Hf2Au3Cu, (110) film, about 7 Å thick, with Ag for the outermost Au by BEEF-vdW -> D(E) averaged from about 0.2 eV below to about 0.2 eV above E_F 0.771 states/eV per atom